First-principles data

Crystal & Space group & Case & Method & Remark & Result \\
\hline
Zn2STe & P3m1 & -2.25% (11-20) biaxial strain & Stillinger-Weber (force field) & - & strain energy per atom 11.34 meV per atom; average in-plane normal stress (+ tensile, − compressive) -3.344 GPa \\
Ir2PtNiSi4 & Pm & ε_[100] = +2.4%, uniaxial & PET-OMat-S (machine-learned potential) & - & strain energy per atom 5.675 meV per atom; uniaxial stress (+ tensile, − compressive) 5.388 GPa \\
Co2Ni2Al3 & R-3m & -1.2% biaxial strain in the (0001) plane & MEAM (force field) & - & strain energy per atom 2.049 meV per atom; average in-plane normal stress (+ tensile, − compressive) -2.212 GPa \\
HfO2 & P4_2/nmc & +4.5% shear deformation between [100] and [001] & AM05 & - & strain energy per atom 1.530 meV per atom; tangential stress 0.918 GPa \\
NaLiCu2Se2 & P4mm & ε_[001] = -1.5%, uniaxial & MACE-MPA-0 (machine-learned potential) & - & strain energy per atom 0.271 meV per atom; uniaxial stress (+ tensile, − compressive) -0.292 GPa \\
elpasolite Cs2LiYCl6 & Fm-3m & ε_[001] = -0.8%, uniaxial & DFT (LDA) & - & strain energy per atom 0.240 meV per atom; uniaxial stress (+ tensile, − compressive) -0.338 GPa \\
Cd3HgSe2Te2 & Pmm2 & -2% biaxial strain in the (001) plane & DFT (LDA) & - & strain energy per atom 3.512 meV per atom; average in-plane normal stress (+ tensile, − compressive) -0.903 GPa \\
β-BiF3 & - & -4.5% (001) biaxial strain & DFT-PBE & - & strain energy per atom 23.82 meV per atom; average in-plane normal stress (+ tensile, − compressive) -5.343 GPa \\
Ti3CN2 & P-3m1 & +1.6% (0001) biaxial strain & MACE-MPA-0 (machine-learned potential) & - & strain energy per atom 8.533 meV per atom; average in-plane normal stress (+ tensile, − compressive) 8.563 GPa \\
Fe2PtPdNi4 & Pmmm & -1% (001) biaxial strain & EAM (force field) & - & strain energy per atom 1.093 meV per atom; average in-plane normal stress (+ tensile, − compressive) -1.512 GPa \\
MgZnO2 & Pmn2_1 & -2% (001) biaxial strain & PET-OMAD-S (machine-learned potential) & - & strain energy per atom 6.299 meV per atom; average in-plane normal stress (+ tensile, − compressive) -4.176 GPa \\
Ta2O5 & Pbam & +1.12% shear strain between [010] and [100] & DFT-PBEsol & - & strain energy per atom 0.211 meV per atom; tangential stress 0.338 GPa \\
PtNi3Si4 & Pmc21 & +3% biaxial strain in the (001) plane, other dimensions held & DFT-PBE & doubtful & strain energy per atom 23.84 meV per atom \\
monoclinic GaAlO3 & C2/m & -2% (001) biaxial strain & PET-OMat-S (machine-learned potential) & - & strain energy per atom 9.598 meV per atom; average in-plane normal stress (+ tensile, − compressive) -7.550 GPa \\
YAlO3 & R32 & -2% (0001) biaxial strain & DFT-r2SCAN & - & strain energy per atom 11.05 meV per atom; average in-plane normal stress (+ tensile, − compressive) -7.681 GPa \\
layered hexagonal AlN & P63/mmc & +1.5% biaxial strain in the (10-10) plane, other dimensions held & DFT-r2SCAN & - & strain energy per atom 6.523 meV per atom; average in-plane normal stress (+ tensile, − compressive) 6.947 GPa \\